DFT results

According to PET-OMAD-S (machine-learned potential), rhombohedral W$_2$MoSi$_5$C$_8$ [R3m, rhombohedral] has an energy of formation of 0.15 eV/atom. At the hybrid DFT (HSE06) level, orthorhombic TiPt$_3$Cu$_2$ [Cmmm, orthorhombic] shows a theoretical band gap of 0.00 eV. According to N12-SX, C14H10 [P21] (at 2 GPa) has a theoretical band gap of 3.44 eV. At the DFT (r2SCAN) level, trigonal LaScH$_2$ClI$_3$ [P3m1, trigonal] shows a theoretical smallest direct gap of 2.144 eV. At the DFT (PBEsol) level, Ti2Ir2Co2ZnAl [P-4m2] shows a transverse speed of sound in a polycrystal of 2.443 km/s and an elastic Debye temperature of 348.1 K. According to hybrid DFT (HSE06), trigonal BaFeS$_2$O$_8$ [P$\bar{3}$m1, trigonal] has a net moment of 0.33 μB/atom. At the HSE06@PBE level, monoclinic Sr$_2$SiCN$_4$ [C2/m, monoclinic] ((001) plane strained biaxially by -2.4%, remaining dimensions unchanged) shows a theoretical smallest direct gap of 2.937 eV. According to rev-vdW-DF2, monoclinic BiTaSe$_4$ [C2/m, monoclinic] has an energy of formation of -0.50 eV/atom. According to r2SCAN+SOC, Mg4La4Al3CdIn4 [P-43m] has a density of states within about 0.4 eV of the Fermi level of 0.472 states/eV per atom. According to vdW-DF-cx, tetragonal Sc$_3$Au$_2$Ag [P4/mmm, tetragonal] has a density of states within about 0.2 eV of the Fermi level of 0.777 states/eV per atom. According to DFT-LDA, PbO [P4/nmm] has a mean electron mass of 0.25 m_e. At the DFT (r2SCAN) level, tetragonal La$_2$Ir$_4$GePb$_3$ [P$\bar{4}$m2, tetragonal] shows an energy of formation of -0.37 eV/atom.